DFT results

ωB97X-D3(BJ) run on gas-phase TiF4 + Zn(C2H5)2 ligand-exchange product complex before dissociation into Ti(C2H5)F3 and Zn(C2H5)F, spin-zero state finished: r_Ti–F (bond cleaved in the reaction) = 2.02 Å, Mayer bond order (MBO) of the Ti–F bond cleaved during the reaction = 0.40, r_Zn–C (bond cleaved in the reaction) = 4.06 Å, Mayer bond order (MBO) of the Zn–C bond cleaved during the reaction = 0.00, Ti–C distance (bond formed in the reaction) = 2.04 Å, Mayer bond order for the titanium–carbon bond established in the course of the reaction = 1.13
LAK run on Ba3Al2Sn2 (space group Immm, #71), r2SCAN-relaxed structure, a < b < c finished: (ρ₀λ)_a, constant mean free path = 31.9 ×10⁻¹⁶ Ω m², b-axis ρ₀λ figure of merit in the constant-mean-free-path approximation = 46.6 ×10⁻¹⁶ Ω m², (ρ₀λ)_c, constant mean free path = 385 ×10⁻¹⁶ Ω m², ratio λ/⟨σ⟩ of mean free path to direction-averaged conductivity (constant λ) = 54.1 ×10⁻¹⁶ Ω m²
PBEsol + harmonic transition-state theory on rescaled r²SCAN geometries and vibrations run on TiSi2 (titanium disilicide) (space group Fddd, #70), He(i) diffusion, along the fastest diffusion axis [001], indexed with a shortest and c longest (remark: not checked against measurements; most of the impurity would be trapped at vacancies, so a measured diffusivity would be lower) finished: log₁₀ D (D in m²/s) at 100 °C = -9.5, log₁₀ D (D in m²/s) at 400 °C = -8.1, log₁₀ D (D in m²/s) at 800 °C = -7.5, diffusion activation energy Q (from the slope of the Arrhenius plot at 400 °C) = 0.22 eV, log₁₀[D₀/(m² s⁻¹)] at 400 °C = -6.5
rev-vdW-DF2//r²SCAN+rVV10 run on amorphous Al2O3 surface bearing 7.2 OH groups per nm², reaction MoOF4 → MoOF3* + F* at a full inhibitor layer of acetylacetone (enol) (bound by Hacac + OH* → C5H7O2* + H2O; 3.6 per nm²), less one molecule per cell,, supercell area of 1.11 nm² (remark: not checked against measurements; from a constrained structure, not a true saddle; one patch of a glass that a learned potential made; the slab has a lower form; the true top may be higher) finished: energy of the transition state with respect to the separated reactants = -0.68 eV, energy barrier with respect to the adsorbed state = 0.30 eV, ΔE_TS, inhibited minus uninhibited surface, each at its best site = -0.24 eV
PBE0-D3(BJ)//ωB97X-D3(BJ) run on gas-phase DEA reaction SnHBr + e⁻ → SnBr + H⁻ (remark: not checked against measurements) finished: thermodynamic threshold energy at 0 K = 1.82 eV
r²SCAN run on interstitial O in a stack of monoclinic HfO2(001) sandwiched between TaC(001) electrodes, N = 7.5×10¹³ cm⁻², 2.6 Å from the electrode's outermost plane at interface 1 (remark: one site in one model; the defect moves or rebonds away from this site; includes a wider rearrangement of the stack; only its sign was checked against measurements) finished: electron barrier shift (positive for an increase in effective work function) = 0.32 eV
r²SCAN+rVV10 run on unsupported (110) nanosheet comprising 6 cationic layers of t-Hf0.5Zr0.5O2 (P42/nmc), orientation referred to a 3.6 Å × 3.6 Å × 5.2 Å cell, cation planes alternately Hf and Zr, peroxide formed by adding 2 O per 26 Å² to each face (remark: not checked against measurements; only metastable; rough) finished: E(triplet) − E(singlet) = 3.6 eV
RPBE on rescaled r²SCAN geometries run on MoSi2 (moly disilicide) (space group I4/mmm, #139), freestanding 1.13-nm-thick (110)-oriented thin film, slab of 5 atomic layers, ordered F adlayer (5.6 atoms/nm²) on the top surface, 300 K, transport along [1-1-1] (remark: not checked against measurements) finished: ballistic conductance normalised to width = 4.14 G₀/nm, G_ballistic/A = 0.281 ×10¹⁵ S/m², area-normalized ballistic conductance relative to bulk = 1.93, σ/σ_bulk (same constant τ) = 1.15, ballistic conductance normalized to the clean-film value in the same crystallographic direction = 0.862
RPBE run on O at the coincidence interface between Ir(111) and bcc Ta(110), 0.77 nm² of interface per solute atom, supercell with 6:5 surface cells, rotation angle 19.5°, in-plane strains in Ta of 0.8% and -1.3% (remark: the same calculation in r2SCAN missed its lab check; an idealized interface, with no sites tried inside the Ta; the conductor would break within itself first) finished: Rice-Wang change in work of separation per solute atom, solute on the Ir fracture surface (negative if embrittling) = 1.39 eV
PBEsol (partly with r²SCAN force constants) + T-matrix and Boltzmann transport run on 4H-carborundum, Zn atom occupying a C lattice site (ZnC), polytype 4H, C h-site, defect charge +1, spin 2S = 3, no carrier-phonon scattering, N_def = 1×10²⁰ cm⁻³ (remark: the same calculation in r2SCAN missed its lab check on dopants that give free carriers; the defect's scattering is probably a little low; leaves out scattering by the defect's spin or reorientation; from a small supercell, whose images affect the defect strongly) finished: mean phonon-defect scattering rate at 2 THz (force-constant perturbation only) = 0.34 ns⁻¹, mean phonon-defect scattering rate at 3 THz (force-constant perturbation only) = 2.0 ns⁻¹, mean phonon-defect scattering rate at 4 THz (force-constant perturbation only) = 8.8 ns⁻¹, mean phonon-defect scattering rate at 6 THz (force-constant perturbation only) = 260 ns⁻¹, mean phonon-defect scattering rate at 8 THz (force-constant perturbation only) = 130 ns⁻¹, mean phonon-defect scattering rate at 12 THz (force-constant perturbation only) = 110 ns⁻¹
ωB97M-V//ωB97X-D3(BJ) run on gaseous GaH(NH2)2, name: diamidohydridogallium finished: vertical ionization potential = 9.19 eV
DD-PBE0 on r²SCAN geometries run on single interstitial Na atom in a-ZrSiO4, Fermi level at the middle of the band gap (remark: not checked against measurements; a learned potential made the glass) finished: equilibrium charge state = 1 e
r²SCAN run on single hydrogen atom at an oxygen vacancy site in a-InGaZnO4, -1 charge state, H–Ga bond lengths 1.66 Å and 1.83 Å, shortest H···O distance 2.38 Å (remark: a learned potential made the glass; this method's wavenumbers just missed their lab check) finished: ω_max of H (harmonic) = 1598 cm-1, Q_B(H) = -0.49 e
ωB97X-D3(BJ) run on product complex (PC) for InF3 + HCl → InClF2 + HF (protolysis, gas phase), spin-zero state finished: r_In–F (bond cleaved in the reaction) = 2.30 Å, Mayer bond order (MBO) of the In–F bond cleaved during the reaction = 0.28, r_H–Cl (bond cleaved in the reaction) = 3.92 Å, Mayer bond order (MBO) of the H–Cl bond cleaved during the reaction = 0.00, In–Cl distance (bond formed in the reaction) = 2.27 Å, Mayer bond order for the indium–chlorine bond established in the course of the reaction = 1.09
ωB97M-V//ωB97X-D3(BJ) run on gas-phase dissociation GaMe2(OtBu)⁻ → GaMe(OtBu) + CH3⁻ (remark: not checked against measurements; the ion is at best metastable) finished: ΔE of dissociation at 0 K = 3.11 eV
RPBE run on Σ3 (22-1)/(001)[1-10] asymmetric tilt GB in B1-TiN (remark: not checked against measurements) finished: grain-boundary energy, γ_GB = 1.938 J/m²
r²SCAN+rVV10//rev-vdW-DF2 run on the reaction Si(CH3)(OCH(CH2N(CH3)2)(CH3))* → SiOCH(CH2N(CH3)2)(CH3)* + CH3* on Cu(111) (remark: not checked against measurements) finished: ΔE_rxn (species adsorbed separately) = 0.94 eV
HSE06 run on m-hafnium(IV) oxide, interstitial Ru (Ru(i)), N↑ − N↓ equivalent to 2 μB at q = +2 and 1 μB at q = +1 (remark: the spin is unsure; such barriers missed their lab check, and real ones can be far lower) finished: height of the crossing point above the initial-state minimum in the configuration coordinate diagram, electron capture at q = +2 = 1.45 eV, Marcus barrier for electron capture in charge state +2 = 1.33 eV
ωB97X-D3(BJ) run on gaseous C3F8⁺, doublet, cation of: octafluoropropane finished: minimum Hirshfeld charge on a single F atom = -0.02 e, most positive Hirshfeld charge on a single F atom = 0.06 e, minimum Hirshfeld charge on a single C atom = 0.20 e, most positive Hirshfeld charge on a single C atom = 0.34 e, minimum stockholder (Hirshfeld) spin population at an individual F atom = 0.00, maximum Hirshfeld atomic spin population for F = 0.10
r²SCAN+rVV10 run on free-standing (111) slab of monoclinic (P21/c) ZrO2 with 5 cation layers, after adsorption of 2 H2O per 49 Å² on each of the two surfaces (remark: not checked against measurements) finished: ⟨M–O⟩ bond length of 2-coordinated surface O atoms = 2.08 Å, average net atomic charge (Bader) of surface oxygen with 2 cation neighbors = -1.32 e, ⟨M–O⟩ bond length of 3-coordinated surface O atoms = 2.14 Å, average net atomic charge (Bader) of surface oxygen with 3 cation neighbors = -1.32 e, ⟨M–O⟩ bond length of 4-coordinated surface O atoms = 2.21 Å, average net atomic charge (Bader) of surface oxygen with 4 cation neighbors = -1.36 e
harmonic transition-state theory on r²SCAN+rVV10//rev-vdW-DF2 run on Mo(CH2CHCCH2)(ads) → Mo(ads) + CH2CHCCH2(ads) on Mo(110) (remark: the same calculation in rev-vdW-DF2 missed its lab check on barriers; a bond is so stretched that an adsorbate may be little more than its pieces) finished: log10(k_f/s⁻¹) at 200 °C = 9.5, log10(k_f/s⁻¹) at 300 °C = 10.0, log10(k_f/s⁻¹) at 400 °C = 10.3
r²SCAN+rVV10 run on P42/nmc tetragonal ZrO2, La on 6.25% of cation sites, compensating O vacancies on 1.56% of O sites, on a (111) polar-phase template at -2% epitaxial strain, in its own energetically favored orientation, one Zr30La2O63 quasirandom configuration finished: cell volume normalized per cation site = 34.09 Å³, average in-plane stress (positive = tensile, negative = compressive) = -1.9 GPa
r²SCAN+rVV10 run on α-cristobalite SiO2(101) with 4.9 single silanols per nm², C atom (bonded to H and 2 C; one of 4 alike) of intact adsorbed ScCp3, coverage 0.61 per nm² (remark: partly dissociated, with a bond stretched by over 18%) finished: interatomic distance between bonded C and H atoms = 1.08 Å, length of the shortest carbon–carbon bond = 1.39 Å, length of the longest carbon–carbon bond = 1.42 Å, vertical distance above the highest heavy atom of the adsorbate-free surface = 2.6 Å
PBE0-D3(BJ) on r²SCAN+rVV10 geometries run on amorphous organosilicate dielectric (SiCOH) with a CH2 bridge fraction of 0.25 (model composition Si32C16O48H32), one CO molecule (remark: not checked against measurements; the glass is a bond-switching model) finished: solution energy at the most stable site (relative to the free gas, negative if bound, median of 5 cells) = -0.32 eV
HSE06-D3(BJ) on r²SCAN+rVV10 geometries run on one O atom on free-standing pristine graphene (remark: r2SCAN+rVV10 missed the one such barrier measured; bonds of the sheet break open; partly strain, at r2SCAN+rVV10's lattice constant) finished: transition-state energy for permeation relative to the free atom = 3.65 eV, energy relative to ½ O2 (at the transition state for passing through) = 6.32 eV
ωB97M-V//ωB97X-D3(BJ) run on gaseous RuOBr3, name: tribromooxoruthenium finished: 2S+1 (ground state) = 2
PBE0-D3(BJ)//ωB97X-D3(BJ) run on dissociative electron attachment to gas-phase PtBr(CO)2 yielding Pt(CO)2⁻ + Br (remark: not checked against measurements) finished: thermodynamic threshold energy at 0 K = 0.67 eV
r²SCAN+rVV10 run on tetragonal (P42/nmc) Hf0.5Zr0.5O2 with Ba on 6.25% of the cation sites and compensating vacancies on 3.12% of the O sites, clamped to the polar phase's (001) plane at -2% biaxial strain, in its own lowest orientation, one quasi-random Hf15Zr15Ba2O62 cell (remark: the tetragonal cell is distorted, and is tetragonal only on average) finished: effective CN of O = 3.3, mean interatomic distance from O to its bonded neighbors = 2.136 Å
ωB97M-V//ωB97X-D3(BJ) run on gas-phase electron-impact dissociative ionization SnCl(NH2)2 + e⁻ → Cl⁺ + Sn(NH2)2 + 2e⁻ (remark: not checked against measurements) finished: thermodynamic threshold energy at 0 K = 15.05 eV
r²SCAN run on In-Zn-O in the amorphous phase (In:Zn at. ratio 1:1), O atom (bonded to 4 In; 3.03 Å from the defect) at interstitial H (charge -1; as H on metal; nearest metals In at 1.8 Å, Zn at 1.9 Å, In at 2.5 Å, In at 2.8 Å and Zn at 2.8 Å) (remark: such values missed their lab check; a learned potential made the glass; usually not the lowest form at this charge) finished: ¹⁷O NMR quadrupolar coupling parameter C_Q = 2.41 MHz, asymmetry parameter η of the electric field gradient tensor = 0.89
harmonic transition-state theory on optB88-vdW//rev-vdW-DF2 run on dissociation of adsorbed CHCHCHCHCHO into adsorbed CHCHCHCCHO and H on Ir(111) (remark: the same calculation in rev-vdW-DF2 missed its lab check on barriers) finished: log10(k_f/s⁻¹) at 200 °C = 8.1, log10(k_f/s⁻¹) at 300 °C = 9.1, log10(k_f/s⁻¹) at 400 °C = 9.8, log10(k_rev/s⁻¹) at 300 °C, per site at unit coverages = 5.7
RPBE on r²SCAN geometries run on Cu substituted at the Ni position in non-crystalline Ni50Zr50, average over sites (remark: not checked against measurements; a learned potential made the glass; only 2 sites gave a value) finished: energy of substitution with Cu and Ni chemical potentials taken from the bulk elements = 0.69 eV